{"compound": "Ag4GeCS6", "space_group": "Cm, no. 8", "method": "PET-MAD-S 1.6 (machine-learned potential)", "energy of formation [eV per atom]": -0.08}
{"compound": "Ru2PtNi", "space_group": "P2/m", "method": "optB88-vdW", "energy of formation [eV per atom]": 0.11}
{"compound": "ordered Ta0.5Nb0.5C", "space_group": "P-6m2, no. 187", "system": "33% unlike-species pairs, P-6m2 ordering", "method": "DFT (PBEsol)", "remark": "doubtful: it includes the strain energy of another functional's geometry", "energy of formation [eV per atom]": -0.43}
{"compound": "ZrTaMo2Si4", "space_group": "Pmm2, no. 25", "method": "RPBE", "remark": "doubtful: it includes the strain energy of another functional's geometry", "energy of formation [eV per atom]": -0.18}
{"compound": "Ir3NiSi4", "space_group": "Pm, no. 6", "method": "WC", "remark": "doubtful: it includes the strain energy of another functional's geometry", "energy of formation [eV per atom]": -0.69}
{"compound": "ordered KTa0.5Nb0.5O3", "space_group": "P4/mmm, no. 123", "method": "MACE-MPA-0+D3(BJ) (machine-learned potential)", "energy of formation [eV per atom]": -2.77}
{"compound": "TiVO4", "space_group": "Pmc21", "method": "DFT (r2SCAN)", "remark": "doubtful: it includes the strain energy of another functional's geometry", "energy of formation [eV per atom]": -2.92}
{"compound": "Bi4PO4I", "space_group": "C2/m, no. 12", "method": "SevenNet-l3i5 (machine-learned potential)", "energy of formation [eV per atom]": -0.84}